Simulation summary

r²SCAN+D3(BJ) predicts that rhombohedral AsCl$_{3}$ (No. 148) has a computed VBM–CBM gap of 4.1 eV.
SOGGA predicts that rhombohedral InB$_{6}$As$_{7}$ (No. 146) has a lowest zone-center optical phonon frequency (negative if imaginary) of 107.1 cm^-1, a relative permittivity ε$_{r}$ (electronic contribution, averaged over directions) of 11.67, a long-wavelength index of refraction (isotropic average) of 3.416 and a double refraction (n$_{e}$ − n$_{o}$) of 0.009.
RPA@PBEsol gives tetragonal Ga$_{2}$Mn (No. 123) (remark: doubtful: it includes the strain energy of another functional's geometry) a formation energy of -0.2 eV/atom.
DFT-r2SCAN predicts that TiCo4Cu (F-43m) (remark: doubtful) has a density of states within about 0.2 eV of the Fermi energy of 0.935 states/eV per atom, a spin polarization near the Fermi level of -55.15 % and a largest local magnetic moment (spin contribution) of 1.783 Bohr magnetons.
DFT-PBEsol gives hexagonal Ni$_{5}$Ir (No. 189) a density of states within about 0.2 eV of the Fermi energy of 1.592 states/eV per atom, a spin polarization near the Fermi level of -53.71 % and a largest local magnetic moment (spin contribution) of 0.722 Bohr magnetons.
WC gives hexagonal SnAl$_{3}$IrY$_{3}$Ge (No. 174) a density of states within about 0.2 eV of the Fermi energy of 0.264 states/eV per atom.
DFT-PBEsol predicts that triclinic Ag$_{3}$LiC$_{4}$N$_{4}$S$_{4}$ (No. 1) has a formation energy of 0.1 eV/atom.
DFT-PBEsol predicts that monoclinic Sn$_{2}$Zn$_{3}$Se$_{2}$Te$_{3}$ (No. 12) has a formation energy of -0.3 eV/atom.
DFT-HSE06 gives MgCd3O4 (Pmmm) (+3% biaxial strain in the (001) plane, other dimensions held) a computed VBM–CBM gap of 1.2 eV.
M06-2X predicts that C52H46O4 (P-1) (at 4 GPa) has a computed direct band gap of 4.865 eV.
PET-OMAD-S+D3(BJ) (machine-learned potential) gives rhombohedral AlLu$_{3}$O$_{6}$ (No. 146) (at a pressure of 9 GPa) a cell volume per atom of 11 Å^3/atom.
DFT-r2SCAN gives tetragonal V$_{2}$Ba$_{3}$O$_{7}$ (No. 139) a density ρ of 6.280 g cm⁻³, a mean nearest-neighbor separation of 2.152 angstrom, a unit-cell parameter a of 3.963 angstrom, a lattice parameter c of 21.07 angstrom and a Ba-site bond distance averaged over the first neighbor shell of 2.781 angstrom.